Simulation summary

Formula  Symmetry  System  Theory  Remark  Result
wurtzite GaN with Zn on 8.33% of the cation sites and Ta on 4.17% of the cation sites  -  stress-free, one quasi-random Ga42Zn4Ta2N48 cell  PBEsol  not checked against measurements  static dielectric constant perpendicular to c at fixed strain 10.69; static dielectric constant parallel to c at constant strain, ε∥^S 11.90
RhHg2  P4/mmm  -  RPBE + Boltzmann transport with electron-phonon scattering  the same calculation in r2SCAN missed its lab check  phonon-limited electrical resistivity along a at 295 K 4.91 μΩ-cm; electron-phonon resistivity at 295 K along [001] 8.60 μΩ-cm; phonon-limited ρ (295 K, from direction-averaged σ) 5.73 μΩ-cm; λ_mfp at 295 K, from ρλ/ρe-ph 28.4 nm
single Na atom on freestanding monolayer 1H-MoS2 with an O_S substitutional defect in the upper face  -  where the adatom comes to rest after approaching the upper face  r2SCAN+rVV10  this method missed its lab check  signed height from the midplane of the layer, positive above 3.13 Å
α-cristobalite SiO2(101) with 4.9 F per nm², after adsorbing 1.2 HF per nm²  -  1.63 nm² cell  r2SCAN+rVV10  a rebuilt layer, which a real surface needn't reach  valence band maximum of the slab's upper half relative to vacuum -7.89 eV; LUMO level of the upper half of the slab relative to vacuum -2.10 eV